Simulation summary

| compound | space group | case | functional | remark | result |
|---|---|---|---|---|---|
| substitutional N at the O site in a-InGaZnO with In:Ga:Zn = 2:2:1 | - | at an O site originally bonded to Ga at 1.86 Å, Ga at 1.92 Å, In at 2.17 Å, Fermi level at the conduction band minimum, against ½N2 and ½O2 | HISS | a learned potential made the glass; not checked against measurements, and a related check on crystals missed; a single hole may be bound too weakly; one site in one model | E_form, charge state 0 4.68 eV |
| gaseous FeF2 | - | name: iron difluoride | ωB97X-D3(BJ) | - | harmonic frequency ω_1 (of 4 modes, lowest first) 138 cm-1; harmonic frequency ω_2 (of 4 modes, lowest first) 145 cm-1; harmonic frequency ω_3 (of 4 modes, lowest first) 604 cm-1; harmonic frequency ω_4 (of 4 modes, lowest first) 748 cm-1 |
| an O vacancy with added N near the interface of amorphous HfO2 on amorphous In3GaZn2O8 | - | 0.0 Å into the amorphous HfO2 from interface 2 | HISS | one site in one model; a metastable level in HSE06; the glass itself may hold the carrier; the same calculation in HSE06 missed its lab check | thermodynamic transition level ε(0/-1) relative to the valence band maximum of amorphous In₃GaZn₂O₈ 2.35 eV |
| gaseous FeOBr2 | - | name: dibromooxoiron | B2GP-PLYP-D3(BJ)//ωB97X-D3(BJ) | not checked against measurements; spin-contaminated | vertical ionization potential 10.42 eV; first adiabatic ionization energy (cation relaxes to a rearranged structure) 8.90 eV; vertical electron affinity (VEA) 3.72 eV; EA_adiab 4.62 eV |
| the gas-phase reaction MoO2(OMe)2 → MoO2(OMe) + OMe | - | - | r2SCAN-D4//PBE0-D3(BJ) | not checked against measurements | bond dissociation enthalpy at 298 K 399.8 kJ/mol |
| gas-phase reaction SbH2(NiPr2) → SbH2(NHiPr) + propene | - | - | transition-state theory on CCSD(T)//PBE0-D3(BJ) | not checked against measurements | common logarithm of the unimolecular rate coefficient in the high-pressure limit (s⁻¹), 200 °C -15.8; common logarithm of the unimolecular rate coefficient in the high-pressure limit (s⁻¹), 300 °C -10.7; common logarithm of the unimolecular rate coefficient in the high-pressure limit (s⁻¹), 400 °C -7.2 |
| amorphous In-Ga-Zn-O (In:Ga:Zn = 3:1:1) | - | In atom (bonded to 5 O; 3.81 Å from the defect) at an O vacancy (charge 0; the missing O was bonded to 2 In and 1 Zn; nearest metals In at 2.0 Å, Zn at 2.1 Å, In at 2.6 Å, In at 2.7 Å and Ga at 3.4 Å) | r2SCAN | not checked against measurements; a learned potential made the glass; it may ionize in a larger cell; with the core hole its sign may differ | initial-state indium 1s core-electron binding energy minus its mean value in the film without defects -0.16 eV; In 1s BE shift (initial state only, same atom, defective minus pristine) 0.00 eV |
| the reaction SiClF3* → SiF3* + Cl* on Si-terminated NbSi2(10-12) | - | - | harmonic transition-state theory on r2SCAN+rVV10//rev-vdW-DF2 | the same calculation in rev-vdW-DF2 missed its lab check on barriers | log10 of the forward rate constant in s⁻¹ at 200 °C 6.6; log10 of the forward rate constant in s⁻¹ at 300 °C 7.5; log10 of the forward rate constant in s⁻¹ at 400 °C 8.2; log10 of the site-normalized backward rate constant in s⁻¹ at unit coverages, 300 °C -0.3; common logarithm of the reaction probability per molecule striking the surface from the gas at 300 °C -5.8 |
| gaseous ZrCpBr3⁺ | - | doublet, cation of: tribromo(cyclopentadienyl)zirconium | ωB97X-D3(BJ) | - | ZPVE 2.358 eV |
| a-SiO₂ slab with 4.1 surface OH per nm² | - | TiCl4 adsorbed on a full inhibitor layer of acetic acid (bound by AcOH + OH* → C2H3O2* + H2O; 3.4 per nm²), less one molecule per cell,, 1.45 nm² cell, gas at 10 Pa | transition-state theory on HSE06-D3(BJ)//r2SCAN+rVV10 | not checked against measurements; one patch of a glass that a learned potential made; the slab has a lower form; with estimated vibrations | log10 of the equilibrium fractional coverage by the intact molecule at 250 °C, ignoring reactions -4.5 |
| pristine W(110) | - | reaction [C8H20NSi]* + HfCl4 → Cl* + [C8H20NSi]HfCl3* at a full inhibitor layer of butyl(dimethylamino)dimethylsilane (bound by SiMe2(nBu)(NMe2) → SiC8H20N* + ½ H2; 2.0 per nm²), less one molecule per cell,, 1.48 nm² cell, gas at 10 Pa | transition-state theory on rev-vdW-DF2//r2SCAN+rVV10 | not checked against measurements; from a constrained structure, not a true saddle; the product can fall back, so it assumes a further step that takes 1 s; with estimated vibrations | log10 of the site-normalized net reaction rate in s⁻¹ at 150 °C, with competing channels neglected -17.8; log10 of the site-normalized net reaction rate in s⁻¹ at 250 °C, with competing channels neglected -17.1; log10 of the site-normalized net reaction rate in s⁻¹ at 350 °C, with competing channels neglected -16.5 |
| amorphous In-Ga-Zn-O (In:Ga:Zn = 5:1:6) | - | Ga atom (bonded to 4 O; 3.30 Å from the defect) at interstitial H (charge -1; as a hydroxyl; nearest metals Zn at 2.4 Å, Zn at 2.5 Å, In at 2.6 Å, In at 2.6 Å and In at 3.1 Å) | r2SCAN | not checked against measurements; a learned potential made the glass; it may ionize in a larger cell; metals trap two of the electrons, and in HSE06 such forms are almost never as stable as charge +1; includes a lasting rearrangement of the glass; without the cell's charged background, about 0.2 eV higher per unit of positive charge; with the core hole its sign may differ | initial-state gallium 1s core-electron binding energy minus its mean value in the film without defects 0.07 eV; Ga 1s BE shift (initial state only, same atom, defective minus pristine) 0.03 eV |
| anation of aqueous [Co(H₂O)₆]²⁺ by I⁻ yielding [CoI(H₂O)₅]⁺ + H₂O | - | - | PBE0-D3(BJ)/SMD//B3LYP-D4 with 12 explicit outer waters | the same calculation in ωB97M-V/SMD missed its lab check; the method's mean absolute error on like measurements is 2.2 log units | log stability constant (log₁₀ K) at 25 °C -0.1 |
| gas-phase dissociative ionization e⁻ + InH2Et → InHEt⁺ + H + 2 e⁻ | - | - | CCSD(T)//ωB97X-D3(BJ) | not checked against measurements | thermochemical threshold at 0 K 9.15 eV |
| indium phosphide | F4̄3m, #216 | C_P at the (111) CTB, a rotation twin, charge -1, relative to its site in the bulk on the polar fault's lower-energy side | PBEsol on rescaled r2SCAN geometries (VASP) | not checked against measurements; uncertain by about 0.005 eV from the potential step across the fault | E_site at d = 1.3 Å from the fault center (cation-face side, hexagonal layer) 0.023 eV; relative energy of the site in a cubic-stacked layer 2.1 Å from the fault centre towards the anion-terminated face 0.012 eV |
| atomic N adsorbed on bare C54-TiSi2(001) | - | coverage 0.64 per nm² | r2SCAN+rVV10 | the thin slab distorts; the surface is metastable, as it has a lower form | substrate deformation energy E_def,sub 0.16 eV; interaction energy of adsorbate and substrate frozen in their adsorbed geometries -6.84 eV; nonlocal dispersion component of E_ads -0.09 eV; adsorption ΔZPE 0.09 eV; largest harmonic wavenumber of the adsorbed species 817 cm-1 |